Computed values

At the PBEsol on HSE06 geometries level, a substitutional N impurity at the O site paired with a substitutional F impurity at the O site in bixbyite indium sesquioxide (space group Ia3̄) (charge +1, spin 1/2, about C1 symmetry, nucleus: In with 5 O at 2.09 to 2.21 Å and 1 N at 2.54 Å, 2.54 Å from the atom with the most spin) (remark: the sign means little, as η is near 1) shows a ¹¹⁵In nuclear quadrupole coupling constant of -112 MHz. At the PBE0-D3(BJ)//ωB97X-D3(BJ) level, the gas-phase dissociative ionization e⁻ + SiMe2Ph → SiMePh + CH3⁺ + 2 e⁻ (remark: not checked against measurements) shows a 0 K thermochemical limit for the reaction of 12.79 eV.